Calculated properties

According to DFT (r2SCAN), TaCoB2 in Pnma has an adsorption energy E_ads of F at the r2SCAN level of -1.512 eV.
According to DFT (r2SCAN), a VFe2Se3(10-1) slab in P21/m, no. 11 has an adsorption energy E_ads of F at the r2SCAN level of 0.617 eV.
At the DFT (r2SCAN) level, α-Zr in P63/mmc shows an adsorption energy E_ads of F at the r2SCAN level of -3.05 eV.
At the DFT (r2SCAN) level, a GaCo3Zr2(10-12) slab in P63/mmc, no. 194 shows an adsorption energy E_ads of F at the r2SCAN level of -2.461 eV.
According to DFT (r2SCAN), the (01-12) surface of Cr7Tc in R-3m has an adsorption energy E_ads of F at the r2SCAN level of -1.782 eV.
According to DFT (r2SCAN), a Ti9O2N4(001) slab in C2/m, no. 12 (slab: large) has an adsorption energy E_ads of F at the r2SCAN level of -3.023 eV.
At the DFT (r2SCAN) level, a ZnTi3O(130) slab in Cmcm, no. 63 shows an adsorption energy E_ads of F at the r2SCAN level of -2.664 eV.
According to DFT (r2SCAN), a Co12Mn5Y2(10-11) slab in R-3m, no. 166 has an adsorption energy E_ads of F at the r2SCAN level of -2.314 eV.
According to DFT (r2SCAN), an AlTa3C2 MAX phase(10-10) slab has an adsorption energy E_ads of F at the r2SCAN level of -1.969 eV.
According to DFT (r2SCAN), a TiHf2N(10-10) slab in P63/mmc, no. 194 (slab: large) has an adsorption energy E_ads of F at the r2SCAN level of -3.056 eV.
According to DFT (r2SCAN), tetragonal Nb5Ge3 has an adsorption energy E_ads of F at the r2SCAN level of -2.352 eV.
According to DFT (r2SCAN), a RuTh2(20-1) slab in C2/m, no. 12 has an adsorption energy E_ads of F at the r2SCAN level of -3.027 eV.
At the DFT (r2SCAN) level, HfNb3C4 in C2/m (slab: large) shows an adsorption energy E_ads of F at the r2SCAN level of -1.626 eV.
According to DFT (r2SCAN), the (001) surface of Fe5Ir in Cmmm has an adsorption energy E_ads of F at the r2SCAN level of -1.489 eV.
At the DFT (r2SCAN) level, a L10 GaTi(110) slab shows an adsorption energy E_ads of F at the r2SCAN level of -1.776 eV.
At the DFT (r2SCAN) level, a TaHf5C4(100) slab in C2/m, no. 12 shows an adsorption energy E_ads of F at the r2SCAN level of -2.882 eV.